Simulation summary

Compound, Case, Theory, Remark, Shortest bond from adsorbate Cl to surface Si [Å], Shortest bond from adsorbate Si to surface N [Å], Largest change in Si-Cl bond length on adsorption [Å], Largest change in Si-Si bond length on adsorption [Å]
Si2Cl6 adsorbate on a bare β-Si3N4(0001) slab, molecularly adsorbed at 0.67 per nm², r2SCAN+rVV10, "partly dissociated, with a bond stretched by over 18%; the surface is metastable, as it has a lower form; at best metastable, as a reacted form is lower in r2SCAN+rVV10", 2.08, 1.75, 0.451, 0.090